| formula | space group | case | method | remark | substitution energy [eV] |
|---|---|---|---|---|---|
| Zn6La2Ge3 | #189 | aluminum incorporated on the zinc sublattice (AlZn) (7-fold site), 1 out of 18 | hybrid DFT (HSE06) | - | 0.30 |
| Sc2SbTe | #123 | selenium incorporated on the tellurium sublattice (SeTe), 1 out of 8 | SevenNet-0 (machine-learned potential) | - | -0.76 |
| GaCuBe2S4 | #121 | silicon incorporated on the gallium sublattice (SiGa), 1 out of 4 | SevenNet-l3i5 (machine-learned potential) | - | 0.81 |
| Bi4Si3O12 | #220 | selenium incorporated on the silicon sublattice (SeSi), 1 out of 6 | hybrid DFT (HSE06) | doubtful: it includes the strain energy of another functional's geometry | 8.33 |